compound & system & method & remark & IR intensity per cell summed over both in-plane directions [km/mol] \\
\hline
α-cristobalite SiO2(101) with 4.9 single silanols per nm² & band of the skeletal bend at Mo bonded to three N and O (mixed with the skeletal bend at N bonded to two C and Mo; 2 modes per cell) at the reacting site before the step O-Mo(NMe2)3* → O-MoH(NMe2)2* + MeN=CH2 (earlier: Mo(NMe2)4 binds at O-H and loses NMe2 as HNMe2), 1.6 nm² cell & PBEsol & not checked against measurements; less sure, as it couples to atoms that were held; rough, from few k-points & 60 \\